DFT results

Compound	Space group	System	Method	Remark	me* [m0]
In3Al3PAs5	P1	-	r2SCAN	-	0.10
RhRb2Cs2O4	Cm	-	r2SCAN	doubtful	4.89
K2SCl6	Fm-3m	-	HSE06	-	0.53
Mn2MgF6	R-3	-	r2SCAN+rVV10	-	0.57
TaIrZn2	F-43m	-	r2SCAN	doubtful: the gap is so narrow that the bands may be inverted	0.78
Cs4Pb4I7Cl5	Pm	-	PBEsol	-	0.77
Zn4SiGeSe8	I-4	-	r2SCAN	-	0.41
In2GaAl2As5	C2	-	optB88-vdW	-	0.05
NaLi7O8	Imm2	-	r2SCAN	doubtful	2.00
Bi2SeSCl2	Pmc2_1	-	r2SCAN+D4	-	0.57
ScBiS3	P21/m	-	PBEsol	-	0.71
Bi2LiK2Cs3	R-3m	-	HSE06	-	0.14
SrCaI4	P2/m	sheet, 2 layers	rVV10	doubtful	0.55
InSbNb2O8	C2	-	r2SCAN	-	1.02
MoWSeTe3	Pmn2_1	-	HSEsol	-	0.53
Zn3S2Te	P6_3mc	-	r2SCAN+D3(BJ)+SOC	-	0.16
Sr2OPo	P4/nmm	-	PBEsol	-	0.31
CoAgCs2I5Cl	Cm	-	HSE06	-	1.48
WMo2SSe5	Cm	sheet, 1 layer	r2SCAN+D3(BJ)	-	0.47
AlZnAsS	R3m	-	N12	-	0.18
Pb6Te3Se2S	Pmm2	-	GAM	-	0.20
In2Pd4Ti3HfSb2	C2	-	HSE06	doubtful	0.85
Al6In2AsPSb6	Cm	-	SCAN+rVV10	-	0.10
BeNa2SnSe4	I-42m	-	PBEsol	-	0.17